When SnSiO3 (P2/c) is calculated with r2SCAN, harmonic, the lowest optical phonon at Γ (negative if imaginary) by r2SCAN is 34 cm⁻¹, the highest phonon at Γ without the LO shift by r2SCAN is 1149 cm⁻¹, the lowest phonon among the waves that double the cell (negative if imaginary) by r2SCAN is 25 cm⁻¹, the most imaginary phonon (negative, or 0 if there is none) by r2SCAN is 0 cm⁻¹, the top of the phonon spectrum by r2SCAN is 1162 cm⁻¹ and the mean phonon frequency by r2SCAN is 430 cm⁻¹.

When Na3CaTbMo4O16 (P-1) is calculated with r²SCAN, the shear modulus is 24 GPa and the Young's modulus is 61 GPa.

We ran r²SCAN on the (101) facet of Ta2V3C4 (C2/m) and found that its surface energy is 2.09 J/m2.

When the (211) surface of antiperovskite Nd3InN (Pm-3m) is calculated with r²SCAN, the surface energy is 1.24 J/m2.

When Rb2ZrTe3 (P2_1/c) is calculated with r²SCAN, the bulk modulus is 16 GPa.

When LaAg4Zn2 (I4/mmm) is calculated with r²SCAN, the formation energy is -0.20 eV/atom.

We ran an optimally tuned hybrid (PBE-based) on SnGeO4 (I41md) and found that its tuned share of exact exchange at short range is 25.0 % and its spread of the Wannier function that it's tuned on is 0.84 Å².

When BiSbTe3 (R3m) is calculated with r2SCAN+D4, the volume is 34.3 Å³/atom.

When Ag2HgSnTe4 (I-4) is calculated with r2SCAN+rVV10, the volume is 33.4 Å³/atom.

When TaW7Se16 (P-6m2) is calculated with r2SCAN+rVV10, the bulk modulus is 54 GPa.

When the (01-15) facet of YHf3N4 (R-3m) is calculated with r²SCAN, the surface energy is 1.86 J/m2.

When the (001) facet of Ba2CuS3 (Immm) is calculated with r²SCAN, the work function is 3.05 eV.